rMS-RPBEl run on La3Zn2Ga [P4/mmm] (remark: doubtful: it includes the strain energy of another functional's geometry) finished: formation energy = -0.39 eV per atom
DFT-r2SCAN run on NaLiZnSnSe4 [Pc], on the lattice of NaLiZnGeSe4 finished: static dielectric constant = 7.6
DFT-PBEsol run on FrCoF6 [R-3] (remark: doubtful: two programs disagree under PBEsol) finished: volume = 17.1 Å³ per atom
DFT-r2SCAN run on KLaIn2Br6 [R3] (remark: without LO-TO splitting) finished: highest zone-center phonon frequency = 154 cm⁻¹